DFT results

crystal  space group  system  functional  result  measured
orthorhombic RuOs intermetallic  Cmmm  -  DFT (PBE)  crystal density 16.56 g/cm3; average nearest-neighbour interatomic distance 2.681 Å; cell parameter a 2.736 Å; b-axis length 4.612 Å; cell length c 4.629 Å; ⟨d_NN⟩ (Os site, 14-fold coordination) 2.859 Å  -
cubic NaBaCeAsO6  F-43m  -4.5% isotropic strain within the (001) plane  DFT (PBEsol)  crystal density 6.204 g/cm3; average nearest-neighbour interatomic distance 2.033 Å; min. Ba–1NN distance 2.752 Å; longest Ba bond length in the first coordination shell 2.859 Å; lattice strain perpendicular to the (001) planes 2.955 %  -
rock-salt YAs  Fm-3m  -0.75% uniaxial strain along [001]  DFT (PBEsol)  crystal density 5.771 g/cm3; average nearest-neighbour interatomic distance 2.851 Å; min. As–1NN distance 2.851 Å; longest As bond length in the first coordination shell 2.875 Å; mean strain normal to the load axis 0.080 %  unstrained YAs (Fm-3m): density = 5.59 g/cm³ (298 K)
tetragonal zirconium tungsten selenide (ZrWSe4)  P4/mmm  -  DFT (PBEsol)  crystal density 7.807 g/cm3; average nearest-neighbour interatomic distance 2.695 Å; cell parameter a 4.446 Å; cell length c 6.358 Å; ⟨d_NN⟩ (W site, 8-fold coordination) 2.676 Å  -
tetragonal zinc tin oxide (ZnSn2O3)  P4/nmm  -  rev-vdW-DF2  crystal density 5.608 g/cm3; average nearest-neighbour interatomic distance 2.174 Å; cell parameter a 3.905 Å; cell length c 13.63 Å; ⟨d_NN⟩ (Zn site, 4-fold coordination) 2.004 Å  -
Pb4Ge3Sn  Pmm2  -  DFT-LDA  crystal density 7.559 g/cm3; average nearest-neighbour interatomic distance 2.700 Å; cell parameter a 4.328 Å; b-axis length 4.477 Å; ⟨d_NN⟩ (Pb site, 4-fold coordination) 2.874 Å  -
Si  P63/mmc  -  DFT (PBEsol)  crystal density 3.321 g/cm3; average nearest-neighbour interatomic distance 2.676 Å; cell parameter a 2.676 Å; cell length c 9.060 Å; ⟨d_NN⟩ (Si site, 12-fold coordination) 2.709 Å  Si (Fd-3m): density = 2.33 g/cm³ (bulk)
rhombohedral cadmium platinum chloride (CdPtCl6)  R-3m  -  PBE+D3(BJ)  crystal density 3.702 g/cm3; average nearest-neighbour interatomic distance 2.382 Å; cell parameter a 11.03 Å; cell length c 6.646 Å; d_avg (Cl site to first-shell neighbours) 2.340 Å  -
tetragonal lanthanum silver cobalt germanide (LaAgCoGe2)  I-4m2  -  DFT (PBEsol)  crystal density 8.098 g/cm3; average nearest-neighbour interatomic distance 2.643 Å; cell parameter a 4.217 Å; cell length c 10.40 Å; ⟨d_NN⟩ (Ag site, 4-fold coordination) 2.494 Å  -
tetragonal Cs2CuSbBr6  P4/mmm  -  DFT (PBEsol)  crystal density 4.788 g/cm3; average nearest-neighbour interatomic distance 2.862 Å; cell parameter a 5.494 Å; cell length c 10.69 Å; ⟨d_NN⟩ (Sb site, 6-fold coordination) 2.761 Å  -
NiCu2  C2/m  -  DFT (PBE)  crystal density 8.904 g/cm3; average nearest-neighbour interatomic distance 2.516 Å; cell parameter a 7.965 Å; b-axis length 3.609 Å; cell length c 5.059 Å; lattice angle β of the conventional cell 107.6 degrees  -
trigonal gallium aluminum chloride (GaAl2Cl9)  P-3m1  -  DFT (PBE)  crystal density 2.319 g/cm3; average nearest-neighbour interatomic distance 2.351 Å; cell parameter a 6.685 Å; cell length c 8.190 Å; ⟨d_NN⟩ (Cl site, 2-fold coordination) 2.364 Å  -